First-principles data

formula  symmetry  system  theory  remark  result
Zr2MoRh3  R-3m  -  LDA  doubtful: the average over energy may be far from the value at the Fermi level itself, and can even change the other way  density of states within about 0.4 eV of the Fermi level 0.934 states/eV per atom
titanium monoarsenide (TiAs)  P6$_{3}$/mmc  -  RPBE  -  density of states within about 0.4 eV of the Fermi level 0.550 states/eV per atom
Th2Zn  I4/mcm  -  TPSS  -  density of states within about 0.4 eV of the Fermi level 1.126 states/eV per atom
PtNiSi$_{2}$  Pmn2$_{1}$  Pd$_{Ni}$ center, doped with 12.5% palladium, biaxially strained by -3.6% in the ordered crystal's own (010) plane  GGA-PBE  -  density of states within about 0.4 eV of the Fermi level 0.288 states/eV per atom
TaSiC$_{2}$  P6$_{3}$mc  Al$_{Si}$ center, 1/8 substitution  GGA-PBE  -  density of states within about 0.4 eV of the Fermi level 0.317 states/eV per atom
TaMoSe$_{4}$  P$\bar{3}$m1  -  LDA  doubtful: the average over energy may be far from the value at the Fermi level itself, and can even change the other way  density of states within about 0.4 eV of the Fermi level 0.356 states/eV per atom
B2 LuAu  Pm-3m  Zr substituting for Lu, 25% Zr  r²SCAN  -  density of states within about 0.4 eV of the Fermi level 0.609 states/eV per atom
Ru$_{2}$NiAl$_{3}$  Cmmm  Au$_{Ru}$ center, biaxial ε$_{∥}$ = +0.75% on (001), 12.5% Au  GGA-PBEsol  -  density of states within about 0.4 eV of the Fermi level 0.255 states/eV per atom
RuCoNiAl  F-43m  neutral Al-on-Ni antisite, 32-atom cell  MS2  -  density of states within about 0.4 eV of the Fermi level 0.634 states/eV per atom; spin polarisation near the Fermi level 19.39 %; net spin moment of the cell 12.99 μB; largest spin moment on one atom 1.307 μB
TiCrN$_{2}$  P4/mmm  Fe$_{Cr}$ center, 1/8 substitution  r²SCAN  -  density of states within about 0.4 eV of the Fermi level 0.293 states/eV per atom; spin polarisation near the Fermi level -29.52 %; net spin moment of the cell 21.26 μB; largest spin moment on one atom 3.285 μB
Hf2Zr2TiAlN6  C2  -  GGA-PBEsol  -  density of states within about 0.4 eV of the Fermi level 0.267 states/eV per atom; energy of mixing from HfZrTiN3 and HfZrAlN3 in the C2 structure -7.309 meV/atom
IrCoNiSi6  Imm2  -  GGA-PBEsol  -  density of states within about 0.4 eV of the Fermi level 0.254 states/eV per atom